First-principles data

Calculations on a free-standing 1.39 nm thick (110) film of Cu (space group Fm-3m) (11 atomic layers) with RPBE on rescaled r²SCAN geometries (remark: this method missed its lab check on elements' work functions) yield a work function of 4.13 eV.